When an O atom (bonded to 3 In and 1 Zn; 3.04 Å from the defect) at an O vacancy holding one H (charge +1; as H on metal; the missing O was bonded to 3 In; nearest metals In at 2.0 Å, In at 2.0 Å, In at 2.2 Å, Zn at 3.3 Å and In at 3.6 Å) in amorphous ternary oxide containing indium and zinc in a mole ratio of 5 to 1 is calculated with DFT-r2SCAN (remark: such values missed their lab check; a learned potential made the glass), the quadrupole coupling C_Q of ¹⁷O is -3.29 MHz and the field-gradient asymmetry η is 0.44.
When P on the Si site in sinoite (Si2N2O) (net spin 0 μB at charge -1 and 1 μB at charge -2) is calculated with DFT-r2SCAN (remark: it has rearranged away from the named sites; one charge is never the lowest (negative U); other motions may carry the capture; from an extrapolated curve; such barriers missed their lab check, and real ones can be far lower), the Marcus capture barrier (hole capture at charge -2) is 1.28 eV.
When (V_O + N) near the interface of amorphous SiO2 with overlying orthorhombic Hf0.5Zr0.5O2(100) (0.3 Å into the orthorhombic Hf0.5Zr0.5O2 from interface 1) is calculated with DFT-r2SCAN (remark: one site in one model; the passivant doesn't stay bonded at the defect; includes a wider rearrangement of the stack; its depth differs with its charge; not checked against measurements), the binding energy (positive if bound) relative to a free N atom (Fermi level at the VBM of orthorhombic Hf0.5Zr0.5O2) is 5.27 eV.
We ran LAK on r²SCAN geometries on an O atom (bonded to 1 In and 2 Ga; 2.36 Å from the defect) at an O vacancy holding one H (charge +1; as H on metal; the missing O was bonded to 2 In and 2 Ga; nearest metals Ga at 1.6 Å, In at 2.2 Å, In at 2.3 Å, Ga at 2.6 Å and Ga at 3.6 Å) in amorphous ternary oxide containing indium and gallium in a mole ratio of 1 to 1 (remark: such values missed their lab check; a learned potential made the glass) and found that its quadrupole coupling C_Q of ¹⁷O is 5.11 MHz.